Computed values

OH-terminated SiO₂(101) (α-cristobalite, single silanols, 4.9 OH nm⁻²), etch step (*NH)2(*O)SiF + HF(g) → (*NH)2SiF2 + *OH (HF breaking the Si-O back bond; NH in place of two of the site's O neighbours), simulation cell of 1.63 nm²
functional: r2SCAN+rVV10
remark: charges from the smooth valence density
total Bader charge of the atoms that came from the gas (at the transition state): -0.11 e
total Bader charge of the atoms that came from the gas (with the products adsorbed): -0.17 e